First-principles data

hybrid DFT (HSE06) run on aluminate sodalite Al6Sr4O12S finished: theoretical minimum direct band gap = 4.45 eV
hybrid DFT (HSE06) run on YSb3Te6 in P2_1/m, #11 finished: theoretical minimum direct band gap = 0.77 eV, theoretical SOC-corrected band gap = 0.54 eV
hybrid DFT (HSE06) run on SrLaMnSbO6 in Pc finished: theoretical minimum direct band gap = 3.53 eV, mass density = 6.28 g/cc, E_hull (compound itself excluded from the hull) = -15 meV/atom
hybrid DFT (HSE06) run on Al2CuAsSe2 in I-4m2, #119 finished: theoretical minimum direct band gap = 1.83 eV, theoretical SOC-corrected band gap = 1.77 eV
hybrid DFT (HSE06) run on HgAg4Ge2S7 in Cc, #9 finished: theoretical minimum direct band gap = 1.68 eV, theoretical SOC-corrected band gap = 1.62 eV
hybrid DFT (HSE06) run on Y2MnSe4 in Fd-3m finished: theoretical minimum direct band gap = 2.09 eV, theoretical SOC-corrected band gap = 1.99 eV, mass density = 4.66 g/cc, E_hull (compound itself excluded from the hull) = 9 meV/atom
hybrid DFT (HSE06) run on InBiS2 in P2_1/m, #11 finished: theoretical minimum direct band gap = 0.25 eV, theoretical SOC-corrected band gap = 0.00 eV, mass density = 6.00 g/cc, E_hull (compound itself excluded from the hull) = 24 meV/atom
hybrid DFT (HSE06) run on GaCd2CuTe4 in I-42m, #121 finished: theoretical minimum direct band gap = 1.29 eV
hybrid DFT (HSE06) run on AlSrSi5O2N7 in P1, #1 finished: theoretical minimum direct band gap = 5.30 eV
hybrid DFT (HSE06) run on ZrAl2Y2Ba5O13 in P6_3/mmc, #194 finished: theoretical minimum direct band gap = 3.94 eV
hybrid DFT (HSE06) run on SnTiF6 in Fm-3m, #225 finished: theoretical minimum direct band gap = 3.92 eV
hybrid DFT (HSE06) run on Cu2HgSiSe2S2 in C2 finished: theoretical minimum direct band gap = 1.20 eV, theoretical SOC-corrected band gap = 1.19 eV
hybrid DFT (HSE06) run on Ag2KCl3 in Immm, #71 finished: theoretical minimum direct band gap = 3.77 eV
DFT (r2SCAN) run on CrVO4-type VFeO4 finished: theoretical minimum direct band gap = 1.71 eV; vs experiment: VFeO4 (phase I, P-1): band gap 2.1 eV
hybrid DFT (HSE06) run on SnIn2Se in I-42d, #122 finished: theoretical minimum direct band gap = 0.13 eV, theoretical SOC-corrected band gap = 0.00 eV
hybrid DFT (HSE06) run on Al2CaGe2O8 in P-3, #147 finished: theoretical minimum direct band gap = 5.78 eV, theoretical SOC-corrected band gap = 5.67 eV